First-principles data

1. monoclinic Be2Pa3Si4 (space group C2/m, No. 12): r2SCAN imaginary part of the interband dielectric function at 0.5 eV 95, imaginary part of the interband dielectric function at 0.75 eV 66, imaginary part of the interband dielectric function at 1 eV 31, imaginary part of the interband dielectric function at 1.25 eV 21, imaginary part of the interband dielectric function at 1.5 eV 16, imaginary part of the interband dielectric function at 2 eV 13
2. tetragonal HfPd9Y2 (space group P4/mmm, No. 123): r2SCAN imaginary part of the interband dielectric function at 0.5 eV 15, imaginary part of the interband dielectric function at 0.75 eV 5.1, imaginary part of the interband dielectric function at 1 eV 10, imaginary part of the interband dielectric function at 1.25 eV 4.3, imaginary part of the interband dielectric function at 1.5 eV 4.4, imaginary part of the interband dielectric function at 2 eV 24
3. orthorhombic Ga3LaRu2 (space group Cmcm, No. 63): r2SCAN imaginary part of the interband dielectric function at 0.5 eV 73, imaginary part of the interband dielectric function at 0.75 eV 60, imaginary part of the interband dielectric function at 1 eV 39, imaginary part of the interband dielectric function at 1.25 eV 27, imaginary part of the interband dielectric function at 1.5 eV 23, imaginary part of the interband dielectric function at 2 eV 14
4. MgCoGa (space group Pmmm): r2SCAN imaginary part of the interband dielectric function at 3 eV 12, imaginary part of the interband dielectric function at 5 eV 7.2
5. monoclinic C3Mo2Zr2 (space group C2/m, No. 12): r2SCAN imaginary part of the interband dielectric function at 0.5 eV 56, imaginary part of the interband dielectric function at 0.75 eV 32, imaginary part of the interband dielectric function at 1 eV 24, imaginary part of the interband dielectric function at 1.25 eV 21, imaginary part of the interband dielectric function at 1.5 eV 19, imaginary part of the interband dielectric function at 2 eV 21
6. Cu3Ag (space group C2/c): r2SCAN imaginary part of the interband dielectric function at 3 eV 6.1, imaginary part of the interband dielectric function at 5 eV 5.0
7. tetragonal C4OZr8 (space group P-4m2, No. 115): r2SCAN imaginary part of the interband dielectric function at 3 eV 10, imaginary part of the interband dielectric function at 5 eV 8.3
8. monoclinic Au5Hf (space group C2/m, No. 12): r2SCAN imaginary part of the interband dielectric function at 3 eV 16, imaginary part of the interband dielectric function at 5 eV 7.9